Computed values

TaGe2 (I4/mmm, tetragonal) / DFT (r2SCAN) / electric field gradient V_zz at Ta 3.94 ×10²¹ V/m² / quadrupole asymmetry parameter for tantalum 0.00 / Ta quadrupolar coupling constant C_Q (absolute value) 302 MHz / highest-frequency Ta NQR line 64.7 MHz / electric field gradient V_zz at Ge 0.73 ×10²¹ V/m² / quadrupole asymmetry parameter for germanium 0.00